Computed values

| compound | symmetry | case | observed | method | remark | vacuum work function [eV] |
|---|---|---|---|---|---|---|
| MoVS₄ | - | I-for-S substitution (next to 2 Mo and 1 V) in a sheet, sublattice concentration 1/24 | - | HISS | doubtful | 5.79 |
| (100) tetragonal ScZr₂Zn₅ surface | I4/mmm | 11.1 Å thick | - | DFT (PBEsol) | - | 4.05 |
| Y₃C | - | (11-20)-oriented film, thickness ~7 Å, La replacing the outermost Y atoms | - | DFT (PBEsol) | - | 2.55 |
| TiPdIn | P63/mmc | (10-10) surface, 16.0 Å film | - | DFT (PBEsol) | - | 4.84 |
| (10-10) hexagonal Y₃PdAl₅ surface | P-62m | 12.1 Å thick | - | SOGGA | - | 3.32 |
| MnAl | Pmma | (100) surface, 14.9 Å film | - | DFT (PBEsol) | - | 4.70 |
| (11-20) rhombohedral BaNiCu₂ surface | R3m | 4.2 Å thick | - | r2SCAN meta-GGA | - | 3.32 |
| Sc4PtNi2Au | R-3m | (11-20) surface, 6.8 Å film | - | r2SCAN meta-GGA | - | 3.58 |
| (100) monoclinic Sr₂Pt₂Al₃ surface | C2/m | 14.6 Å thick | - | SOGGA | - | 3.01 |
| Hf₂IrPd | - | (001)-oriented film, around 9 Å in thickness, indices relative to the ordered structure's axes, outermost Ir exchanged for Rh | - | DFT (PBEsol) | - | 4.14 |
| (001) orthorhombic BaIrAs₂ surface | Cmcm | 6.8 Å thick | - | r2SCAN meta-GGA | - | 3.29 |
| (11-20) hexagonal CaPtAs surface | P-6m2 | 8.4 Å thick | - | MVS | - | 4.14 |
| SrLa₄Pt₄ | - | (100)-oriented film, around 10 Å in thickness, indices relative to the ordered structure's axes, outermost La exchanged for Sc | - | r2SCAN meta-GGA | - | 3.21 |
| (001) monoclinic PdNi surface | C2/m | 4.3 Å thick | - | DFT (PBEsol) | - | 5.19 |
| orthorhombic Co₃B (tricobalt boride) | Pnma | (100) slab, 7.6 Å thick | - | r2SCAN meta-GGA | - | 4.47 |
| MgSc2Hf | R-3m | (10-10) surface, 3.7 Å film | - | r²SCAN+SOC | doubtful: a label or description may not fit the structure that was computed | 3.53 |
| (10-11) AlB2-type chromium diboride surface | P6/mmm | 9.6 Å thick | CrB2 (P6/mmm): work function = 3.1 eV (thermionic emission) | TM | - | 5.10 |
| trigonal PdSeS | P3m1 | 2D slab, N = 5 layers | - | HSE06+D3(BJ) | doubtful: this k-mesh is coarse for a metal | 5.01 |
| (100) orthorhombic TiCo₅ surface | Cmmm | 7.0 Å thick | - | r2SCAN meta-GGA | doubtful | 4.18 |
| Sc2NiCu6 | C2/m | (100) surface, 10.9 Å film | - | r²SCAN+rVV10 | - | 4.47 |
| (100) tetragonal Fe₄Pt₄Ni surface | I4/mmm | 16.1 Å thick | - | HSE06 hybrid DFT | - | 4.48 |
| ScNiSn | P-62m | (10-10) surface, 6.2 Å film | - | r²SCAN+rVV10 | - | 3.80 |
| (110) cubic TiVRuSn surface | F-43m | 8.9 Å thick | - | DFT (PBEsol) | - | 4.35 |
| Nb₃WMo₂ | - | (010)-oriented film, t_film ≈ 8 Å, surface ∥ parent {100}_tet, Cu replacing the outermost Mo | - | HSE06 hybrid DFT | - | 3.67 |
| (10-10) hexagonal PtAg₅ surface | P-62m | 8.5 Å thick | - | DFT-LDA | - | 4.49 |
| (11-20) trigonal SrAl₂H₂ surface | P-3m1 | 11.3 Å thick | - | vdW-DF2 | - | 4.07 |
| (101) tetragonal Ta₅Mo₄Pt surface | P4/mmm | 6.3 Å thick | - | HISS | - | 3.64 |
| karelianite (vanadium trioxide) | - | (10-11) slab, 7.9 Å thick | V2O3 (R-3c): work function = 4.9 eV (photoemission spectroscopy) | BEEF-vdW | doubtful | 4.43 |
| LaZn2GaAl | - | (100) film, about 10 Å thick ({100} on the underlying tetragonal axes) | - | r2SCAN meta-GGA | - | 3.88 |
| Ac2SiBr2 | - | neutral Si-on-Br antisite in a sheet, 35-atom cell | - | r2SCAN meta-GGA | doubtful | 3.83 |
| Zr₆VGa₂ | - | (10-10)-oriented film, approximately 13 Å thick, indexed in the unit cell of the ordered structure | - | HISS | - | 3.63 |
| ZrPd2Cu | I4/mmm | (100) surface, 5.9 Å film | - | DFT (PBEsol) | - | 4.27 |